Calculated properties

formula  case  functional  remark  log10 of the net rate per site in s⁻¹, ignoring competing reactions (150 °C)  log10 of the net rate per site in s⁻¹, ignoring competing reactions (250 °C)  log10 of the net rate per site in s⁻¹, ignoring competing reactions (350 °C)  log10 of the net rate per site in s⁻¹, ignoring competing reactions (450 °C)
non-crystalline SiO2 with 4.1 surface OH groups per square nanometer  reaction O-H* + GaMe3 → O-GaMe2* + CH4 (GaMe3 = trimethylgallium), in-plane cell area 1.45 nm², pressure of the gas 10 Pa  transition-state theory on HSE06-D3(BJ)//r2SCAN+rVV10  r2SCAN+rVV10 missed its lab check on sticking probabilities; one patch of a glass that a learned potential made; the slab has a lower form  3.6  2.7  2.1  1.7